First-principles data

Compound  Space group  System  Functional  Remark  Vertical emission energy if radiative (electron capture at charge -1) [eV]  Vertical photoionization energy (electron release from charge -2) [eV]
monoclinic HfO2  P21/c  Ni on Hf's site, net spin 1 μB at charge -1 and 2 μB at charge -2  HISS  the spin is unsure; such values missed their lab check  3.46  6.03